Computed values

cubic perovskite lead metastannate (Pm-3m) / GGA-PBE / formation energy from the elements -1.14 eV/atom
Nd3Ni4Ge2Si2 (Immm) / GGA-PBE / formation energy from the elements -0.63 eV/atom
HfZrTiSe6, two-dimensional structure / DFT-LDA (remark: doubtful: it includes the strain energy of another functional's geometry) / formation energy from the elements -1.18 eV/atom
Hg3S2Te (P3m1) / r²SCAN (remark: doubtful: it includes the strain energy of another functional's geometry) / formation energy from the elements -0.17 eV/atom